Calculated properties

PBEsol ΔSCF on r2SCAN+rVV10 geometries gives a C atom (bonded to 3 H and C) of intact adsorbed EtI on amorphous HfO$_{2}$ bearing 6.7 OH groups per square nanometer (adsorbate coverage of 0.84 per nm²) (remark: its lab check passed, but had no case like this; one small patch, and a learned potential made the glass) a C 1s core ionization energy (relative to the vacuum level of the surface with no adsorbate, calibrated using one experimental peak) of 289.82 eV.
HSE06 on r2SCAN geometries predicts that a Zn atom (bonded to 4 O; 3.54 Å from the defect) at an O vacancy holding one H (charge +1; as H on metal; the missing O was bonded to 1 In, 1 Ga and 1 Zn; nearest metals Ga at 2.0 Å, Zn at 2.3 Å, In at 2.7 Å, Zn at 3.3 Å and Zn at 3.5 Å) in amorphous In-Ga-Zn-O (In:Ga:Zn = 1:3:6) (remark: such values missed their lab check; a learned potential made the glass; includes a lasting rearrangement of the glass) has a zinc-67 quadrupolar coupling C_Q of 22.4 MHz.
optB88-vdW//rev-vdW-DF2 predicts that cyclo[CH$_{2}$CH$_{2}$CH$_{2}$CH$_{2}$CH$_{2}$CH$_{2}$CHCH] on Si-terminated IrSi(011) (axes b < a < c) (remark: the same calculation in rev-vdW-DF2 missed its lab check) has a binding energy to the surface (negative if bound) of -1.40 eV and a formation energy w.r.t. CH$_{4}$(g) + H$_{2}$(g) of 5.43 eV.
transition-state theory on HSE06-D3(BJ)//r2SCAN+rVV10 predicts that the reaction O-SiH3* + NH3 → O-SiH2(NH2)* + H2 (co-reactant's ligand exchange; following O-H* + SiH3(NiPr2) → O-SiH3* + HNiPr2; the grafted Si is bonded to one O of the surface) on α-cristobalite SiO$_{2}$(101) with 4.9 Q3 silanols (single Si-OH) per nm² (1.63 nm² simulation cell) (remark: r2SCAN+rVV10 missed its lab check on barriers; a higher saddle may lie on the way) has a base-10 logarithm of the per-site rate (s⁻¹, per free site) of barrier crossing from the gas at 1 Torr and 100 °C of -6.8, a base-10 logarithm of the per-site rate (s⁻¹, per free site) of barrier crossing from the gas at 1 Torr and 200 °C of -5.3, a base-10 logarithm of the per-site rate (s⁻¹, per free site) of barrier crossing from the gas at 1 Torr and 300 °C of -4.4, a base-10 logarithm of the per-site rate (s⁻¹, per free site) of barrier crossing from the gas at 1 Torr and 400 °C of -3.7, a log10 of the rate constant in s⁻¹ from the adsorbed state at 100 °C of -5.6 and a log10 of the rate constant in s⁻¹ from the adsorbed state at 200 °C of -2.3.
LDA on r2SCAN+rVV10 geometries gives a substrate-free Hf$_{0.5}$Zr$_{0.5}$O$_{2}$ film with a thickness of 6 cation layers, cut parallel to the (001) plane of the polar Pca21 crystal (polar axis c, Hf and Zr in alternate planes, with 1 × (O replaced by N on the positive face and H⁺ added on the negative face) per 26 Å² cell) (remark: not checked against measurements; rough, as the bare film leaves this phase) a surface charge-pair formation energy E$_{f}$ with respect to the clean film (per pair, NH$_{3}$ in, H$_{2}$O out, favorable if negative) of 2.022 eV.
r2SCAN+rVV10 gives the reaction Si-CH3 + NH3 → Si-NH2 + CH4 of one molecule with one Si-CH3 bond in OSG (SiCOH) with one methyl group per three Si atoms (modeled as Si$_{30}$C$_{10}$O$_{55}$H$_{30}$) (lowest value found among bonds of this type) (remark: this method missed its lab check on reaction energies; the glass is a bond-switching model) a net reaction energy (zero at infinitely separated molecule and glass, byproduct evolved as free gas, exothermic negative) of -0.86 eV.
HSE06 on r2SCAN+rVV10 geometries gives w-AlN:Y with Y at 16.7% of cation sites ((0001)-oriented film at +2% biaxial strain, single Al$_{40}$Y$_{8}$N$_{48}$ special quasirandom structure, lowest unconstrained polarization-switching path found for 48 formula units) a theoretical band gap (at the transition state) of 4.10 eV.
r2SCAN + a Boltzmann size-effect model predicts that LuPdIn in P-62m ((10-11) top surface, current along [-12-10], single crystal with fully diffuse surfaces) (remark: not checked against measurements; its bulk resistivity comes from a calculation that missed its lab check; the phonons aren't converged) has a thin-film resistivity at 295 K and 5 nm thickness of 74.6 μΩ-cm, a thin-film resistivity at 295 K and 10 nm thickness of 65.1 μΩ-cm and a thin-film resistivity at 295 K and 20 nm thickness of 60.4 μΩ-cm.